Q: What does r2SCAN give for a (001)-oriented CuAu-ordered CuAlSe₂ surface?
A: The ionization energy is 4.81 eV.

As measured, NbGe2 (P6222) has a density of 8.295 g/cm³ (CrSi2 type, X-ray density).
Task: estimate the r2SCAN result for NbGe₂ [P6₂22].
Answer: density 8.15 g/cm³, energy above competing phases -33 meV/atom, cohesive energy 5.06 eV/atom and states at Fermi level 0.47 per eV per atom

Q: What does Boltzmann equation in r²SCAN give for ZnGaON [R3m] (temperature: 300, grain: 20)?
A: The mean lattice thermal conductivity at 300 K by the Boltzmann equation in r2SCAN is 59.08 W/(m K), the lattice thermal conductivity in its worst direction at 300 K by the Boltzmann equation in r2SCAN is 55.67 W/(m K), the ratio of the best direction's lattice thermal conductivity to the worst's at 300 K by the Boltzmann equation in r2SCAN is 1.09, the mean width of the phonons, as a share of their frequency, at 300 K by the Boltzmann equation in r2SCAN is 0.77 %, the share of the lattice thermal conductivity that is tunnelling between modes at 300 K by the Boltzmann equation in r2SCAN is 0.38 % and the mean lattice thermal conductivity in r2SCAN at 300 K in grains of 20 nm is 11.2 W/(m K).

Q: What does LDA give for a (0001)-oriented Ba₂PbTaO₆ surface [R3̄]?
A: The surface energy is 0.47 J/m2.

Task: estimate the r2SCAN result for rock-salt ZrN [Fm3̄m].
Answer: logarithmic mean energy of the phonons that couple in r2SCAN 29.4 meV, London penetration depth without defects in r2SCAN 30 nm, coherence length without defects in r2SCAN 56 nm, spread of the superconducting gap over the Fermi surface in r2SCAN 46 %, product of λ and the phonons' mean square energy in r2SCAN 1221 meV² and depairing current density without defects 200 MA/cm²

Task: estimate the r2SCAN result for Be₂SnGeP₄ [I4̄2m].
Answer: volume 18.7 Å³/atom

Task: estimate the r2SCAN result for Ta₂CuC [R3̄m].
Answer: density 13.27 g/cm³, energy above competing phases 230 meV/atom, cohesive energy 7.15 eV/atom and states at Fermi level 0.61 per eV per atom

Task: estimate the r2SCAN result for YCo2B2 [I4/mmm].
Answer: net moment 0.00 μB/atom

Q: What does r²SCAN+rVV10 give for half-Heusler NbIrGe [F4̄3m] (temperature: 300, grain: 20)?
A: The lattice thermal conductivity along c at 300 K by the Boltzmann equation in r2SCAN is 33.23 W/(m K).

Q: What does phonons at Γ and the response to a field (r²SCAN) give for Ba₃BiN [P6₃/mmc] (temperature: 900, bands: hse06, carriers: holes, doping: 19)?
A: The static permittivity, as AMSET was given it is 34.5 and the polar phonon's effective energy is 20 meV.

Q: What does r²SCAN+rVV10 give for BaSnV₂O₇ [Pc]?
A: The volume is 15.6 Å³/atom.

Q: What does vdW-DF-cx give for As₃Te₄ [R3̄m]?
A: The volume is 26.5 Å³/atom.

Q: What does r²SCANh give for K₇NaNb₈O₁₆F₁₆ [Pm]?
A: The electronic permittivity is 3.06, the lowest optical vibration at Γ is -34 cm⁻¹ and the highest vibration at Γ, with the longitudinal shift is 976 cm⁻¹.

Task: estimate the r2SCAN result for Mg₃IrO₆ [R3̄].
Answer: calculated band gap 0.79 eV

Q: What does PBEsol give for Y₂Cu₃Ga₅ [P4mm]?
A: The net moment is 0.00 μB/atom.

Task: estimate the r2SCAN result for CrFe₃Si₂ [P3̄m1].
Answer: density 7.24 g/cm³, energy above competing phases 69 meV/atom and cohesive energy 4.63 eV/atom

Q: What does r²SCAN+rVV10 give for BaBe₈As₂P₄ [I4̄m2]?
A: The bulk modulus is 85 GPa.

Q: What does r2SCAN give for ScIn(PO₄)₂ [I4̄m2]?
A: The lattice thermal conductivity along a at 300 K by the Boltzmann equation in r2SCAN is 8.78 W/(m K), the lattice thermal conductivity along b at 300 K by the Boltzmann equation in r2SCAN is 8.78 W/(m K), the lattice thermal conductivity along c at 300 K by the Boltzmann equation in r2SCAN is 11.16 W/(m K), the free path beyond which half of the heat is carried at 300 K by the Boltzmann equation in r2SCAN is 29.9 nm, the mean lattice thermal conductivity with one isotope of each element at 300 K by the Boltzmann equation in r2SCAN is 9.59 W/(m K) and the share of the heat-carrying phonons' scattering that is by four-phonon collisions at 300 K by the Boltzmann equation in r2SCAN is 5.3 %.

Task: estimate the PBEsol+U, on the structure from r²SCAN result for YTiRuO₆ [Pmn2₁].
Answer: electronic permittivity 9.25

Q: What does r2SCAN give for RbTaVO5F [Cc]?
A: The net moment is 0.00 μB/atom.

Q: What does r2SCAN give for Nb₂MoSe [P4/nmm]?
A: The density is 8.04 g/cm³, the energy above competing phases is 88 meV/atom, the cohesive energy is 5.69 eV/atom and the states at Fermi level is 0.63 per eV per atom.

Task: estimate the r2SCAN result for a (101̄7)-oriented Mo₂TcC surface [R3̄m].
Answer: work function 4.19 eV

Q: What does HSE06 give for RbAsS₂ [C2/c]?
A: The calculated band gap is 2.93 eV.

Q: What does HSE06 give for Sr₄SnO₆ [R3̄c]?
A: The calculated band gap is 4.72 eV.

Task: estimate the a learned potential, on a structure that the potential relaxed and DFT didn't result for La₂AsN₃ [Cm].
Answer: volume by a learned potential, on a structure that it relaxed and DFT didn't 16.55 Å³ per atom, formation energy by a learned potential, on a structure that it relaxed and DFT didn't -0.847 eV per atom and energy above rivals by a learned potential, on a structure that it relaxed and DFT didn't 170 meV per atom

Task: estimate the r²SCAN+D4 result for BiHgSbS₄ [C2/m].
Answer: density 6.15 g/cm³ and energy above competing phases 4 meV/atom

Q: What does HSE06 give for KNaMg2F6 [Fm-3m]?
A: The calculated least direct gap is 8.86 eV.

Task: estimate the rev-vdW-DF2 result for Ag₈BrCl [P4/nmm].
Answer: density 8.13 g/cm³, energy above competing phases 42 meV/atom and states at Fermi level 0.20 per eV per atom

Q: What does r2SCAN give for a (101̄0)-oriented LiB surface [P6₃/mmc]?
A: The work function is 1.97 eV.

Q: What does PBEsol give for HfSi₂ [Fddd]?
A: The bulk modulus is 147 GPa.

Task: estimate the r²SCAN+U+rVV10 result for a (111̄)-oriented AlWO₄ surface [C2/m].
Answer: surface energy 1.89 J/m2

Task: estimate the HSE06 result for Li₃(O₂)F [R3̄c].
Answer: calculated band gap 5.64 eV